crystal & symmetry & system & theory & result \\
\hline
ordered GaSb$_{0.1}$P$_{0.9}$ & Cm, no. 8 & - & r2SCAN+rVV10 & net magnetization 0.00 μ_B/atom \\
YAgCs$_{2}$F$_{6}$ & Fm$\bar{3}$m, no. 225 & - & r2SCAN+rVV10 & volume 19.2 A^3/atom \\
Mo$_{3}$CuS$_{4}$ & P$\bar{1}$, no. 2 & - & r2SCAN & E$_{f}$ -0.71 eV atom⁻¹ \\
MoRe16OsAs42 & Cm & (100) surface & r2SCAN+rVV10 & surface energy γ 1.11 J/m² \\
lithium hexaboride (LiB$_{6}$) & Cmmm, no. 65 & - & r2SCAN & volume 7.4 A^3/atom \\
Co$_{21}$Ge$_{2}$C$_{6}$ & Fm$\bar{3}$m, no. 225 & - & PBEsol & volume 9.1 A^3/atom \\
Th$_{5}$N$_{6}$H$_{2}$ & R$\bar{3}$m, no. 166 & neutral N vacancy (V$_{N}$) & r2SCAN & change in net magnetic moment per vacancy 1 Bohr magnetons \\
Nb$_{4}$Hf$_{4}$CsSi$_{8}$Sb$_{4}$Te$_{4}$ & Cmmm, no. 65 & - & r2SCAN+rVV10 & bulk elastic modulus 63 GPa \\